Computed values

## Hf adatom on Al(100)
transition-state theory on r²SCAN+rVV10 results
remark: this method missed its lab check on barriers
Γ$_{hop}$ per path in the easiest direction at 25 °C: 0.062 s⁻¹
Γ$_{hop}$ per path in the easiest direction at 100 °C: 34 s⁻¹
Γ$_{hop}$ per path in the easiest direction at 250 °C: 44000 s⁻¹
Γ$_{hop}$ per path in the easiest direction at 400 °C: 2.4e+06 s⁻¹

## single Ga adatom on unpassivated Ti-terminated TiN(111)
transition-state theory on r²SCAN+rVV10 with rev-vdW-DF2's prefactor results
remark: this method missed its lab check on barriers; the program warned about an electronic state; the slab's magnetism may be an artefact
Γ$_{hop}$ per path in the easiest direction at 25 °C: 2.1e+09 s⁻¹
Γ$_{hop}$ per path in the easiest direction at 100 °C: 9e+09 s⁻¹
Γ$_{hop}$ per path in the easiest direction at 250 °C: 4.8e+10 s⁻¹
Γ$_{hop}$ per path in the easiest direction at 400 °C: 1.2e+11 s⁻¹